Crystal; Space group; Case; Functional; Result
SiS; Cmc21; temperature: 300; Boltzmann equation in r²SCAN+D4; "direction-averaged lattice thermal conductivity κ_L at room temperature from dispersion-corrected r2SCAN 10.2 W m⁻¹ K⁻¹; minimum over directions of the lattice thermal conductivity κ_l at room temperature from r2SCAN Boltzmann transport 0.90 W m⁻¹ K⁻¹; ratio of largest to smallest principal lattice thermal conductivity at room temperature from the phonon Boltzmann equation at the r²SCAN level 18.20; mean relative spectral width of the phonon modes at room temperature from Boltzmann transport theory at the r²SCAN level 2.77 %; off-diagonal fraction κ_OD/κ_L at room temperature (BTE, r2SCAN) 1.19 %"
Ca6Sn2NH; Fm-3m; -; r2SCAN meta-GGA; E_f -0.92 eV per atom
rhombohedral LaThSbS; #160; -; rev-vdW-DF2; total magnetic moment per atom 0.00 μB per atom
HgNi2O3; R-3m; temperature: 300; Boltzmann equation in PET-OMat, on a structure that the potential relaxed and DFT didn't; "κ_C/(κ_P + κ_C) at room temperature (phonon BTE, ML potential) 1.20 %; Γ_4ph/Γ_total of heat-carrying modes (300 K, BTE, ML potential) 7.6 %; phonon mean free path at 50% cumulative lattice thermal conductivity at room temperature (BTE, machine-learning potential) 53.2 nm; lattice thermal conductivity along the a axis at room temperature from the Boltzmann transport equation with a machine learning interatomic potential 11.94 W m⁻¹ K⁻¹; lattice thermal conductivity κ_b at room temperature from BTE calculations with an ML potential 11.94 W m⁻¹ K⁻¹; MLIP-based BTE lattice thermal conductivity along c at room temperature 15.60 W m⁻¹ K⁻¹"
tetragonal GaHSe; #131; -; r2SCAN meta-GGA; cell volume per atom 15.9 Å³/atom
tetragonal ZnGa2GeN4; #121; -; r²SCAN+rVV10; "mass density 6.14 g/cc; cohesive energy of the solid 4.42 eV per atom"
monoclinic SbPS4; #5; -; r²SCAN+rVV10; "mass density 3.22 g/cc; energy relative to competing phases 67 meV per atom; cohesive energy of the solid 3.36 eV per atom"
orthorhombic KInBr2; #63; -; HSE06+D3; theoretical energy gap 1.93 eV
orthorhombic Ba2SrOs3Ir3B6; #22; -; r2SCAN meta-GGA; total magnetic moment per atom 0.00 μB per atom
orthorhombic CsSrAsSe4; #62; -; r²SCAN+rVV10; "modulus of rigidity 7 GPa; Young's modulus E 19 GPa"
hexagonal BaZn(BO3)F; #174; -; r2SCAN meta-GGA; total magnetic moment per atom 0.00 μB per atom
monoclinic MgZnSi2P4; #5; -; r²SCAN+rVV10; E_f -0.45 eV per atom